DFT results

| compound | symmetry | case | theory | calculated smallest direct gap [eV] | expt. |
|---|---|---|---|---|---|
| MgSnBr6 | R-3 | under biaxial strain of +3% in the (0001) plane, other dimensions fixed | GW (G₀W₀@HSE06) | 3.158 | - |
| zinc silicon phosphide | Pna2_1 | - | HISS | 2.546 | ZnSiP2 (I-42d): smallest direct gap 2.96 eV (300 K, electroreflectance) |
| In3GaSeS3 | Pm | -1% biaxial strain in the (001) plane | HISS+SOC | 2.995 | - |
| BaMg2Sb2O8 | R-3 | lattice fixed to that of BaMg2As2O8 | HSE06 hybrid DFT | 4.112 | - |